First-principles data

| compound | symmetry | system | method | remark | change in cell volume [%] |
|---|---|---|---|---|---|
| RbAg4In6 | P-6m2 | at 2 GPa | r2SCAN meta-GGA | - | -3.544 |
| CaHg2Sb2 | I4/mmm | under 4 GPa | DFT (PBEsol) | doubtful | -9.062 |
| GeSi5 | I-4m2 | at 4 GPa | DFT (PBEsol) | - | -3.999 |
| MoNbSe4 | P-6m2 | under 4 GPa | PBE+D3(BJ) | - | -6.195 |
| Ca2HfZrS6 | R3 | at 8 GPa | DFT (PBE) | - | -9.197 |
| RuCoSi4 | R-3m | under 3 GPa | DFT (PBE) | - | -1.670 |
| Hf2TiMoN4 | P4mm | under 6 GPa | r2SCAN meta-GGA | - | -2.058 |
| TiMoRu3Co3 | P4mm | under 2 GPa | r2SCAN meta-GGA | - | -0.726 |
| LaFeSi | P4/nmm | under 10 GPa | DFT (PBEsol) | - | -10.50 |
| CaAl2HfO6 | R32 | at 6 GPa | DFT (PBEsol) | - | -2.854 |
| CsVMo2O8 | P-3m1 | under 4 GPa | DFT (PBEsol) | - | -10.18 |
| K2SnGeCl6 | P4/mmm | at 4 GPa | DFT (PBEsol) | - | -10.93 |